| Formula | Symmetry | Method | Remark | Result |
|---|---|---|---|---|
| Bi₂SSeTe | R3m | PBE+D3(BJ) | - | C33 45.14 GPa; C44 27.89 GPa; νH 0.243 |
| ordered In₀.₅Ga₀.₅Se | R3m | LDA | - | C33 41.22 GPa; C44 13.52 GPa; νH 0.261 |
| Mo3CrN4 | P-3m1 | PBE | doubtful | C33 752.5 GPa; C44 213.6 GPa; νH 0.243; polycrystalline longitudinal elastic wave velocity vl 8.624 km/s; transverse acoustic velocity vT in polycrystalline form 5.024 km/s; elastic Debye temperature θD 779.4 K |
| ZrTiS2Se2 | P-3m1 | PBE+D3(BJ) | - | C33 50.38 GPa; C44 16.53 GPa |
| ZnGeN2 | R3m | PBE | - | C33 288.2 GPa; C44 67.73 GPa |
| AgAs₂CoSr | P4/nmm | PBE | - | C33 130.0 GPa; C44 45.26 GPa |
| SrCdSbF | P4/nmm | PBEsol | - | C33 56.26 GPa; C44 20.77 GPa |
| ordered Sc₂In₀.₅Ga₀.₅ | P6̄m2 | PBE | - | C33 128.8 GPa; C44 44.94 GPa |